Computed values

When CaIrGaAl (Cmc21) is calculated with r2SCAN, the Ca 3d projected DOS at the Fermi level (states/eV per Ca atom) is 0.32, the Ir 5d projected DOS at the Fermi level (states/eV per Ir atom) is 0.42, the Ga 4s projected DOS at the Fermi level (states/eV per Ga atom) is 0.048, the Ga 4p projected DOS at the Fermi level (states/eV per Ga atom) is 0.43 and the Al 3p projected DOS at the Fermi level (states/eV per Al atom) is 0.43. When Ba2Sr3InGa5 (#187) is calculated with r2SCAN, the absorption cross section per unit volume of a small sphere in water from 400 to 700 nm is 19 μm²/μm³ and the absorption cross section per unit volume of a small sphere in water from 700 to 1350 nm is 6.6 μm²/μm³. We ran r²SCAN + spin-orbit coupling on Cs2Ag3Br5 (C2/m) and found that its r2SCAN+SOC band gap is 2.38 eV. We ran r2SCAN on HfTaSi (I4/mmm) and found that its unscreened intraband plasma energy is 4.43 eV, its minimum Drude plasma frequency over polarization directions is 3.86 eV, its position of the lowest plasmon resonance is 19.46 eV, its total solar absorptance of an opaque surface is 43 %, its visible light transmission (VLT) through a 10 nm film is 22 % and its bandwidth of hyperbolic dispersion is 0.00 eV. When Y4Pd12Cu (#229) is calculated with r2SCAN, the real permittivity ε′ at 633 nm is 10 and the ε2 at 633 nm is 24. We ran r2SCAN on W4Cr2Al3C3 (#15) and found that its volume magnetization μ0M is 0.33 T and its spin polarization P at the Fermi energy is -3 %. We ran r2SCAN on Sr4PdAu2 (#8) and found that its average Bader volume per Sr atom is 24.9 Å^3, its average Bader volume per Pd atom is 42.4 Å^3 and its average Bader volume per Au atom is 43.2 Å^3. When CrSn3Se6 (#146) is calculated with r²SCAN+rVV10, the volume magnetization μ0M is 0.097 T and the spin polarization P at the Fermi energy is 29 %.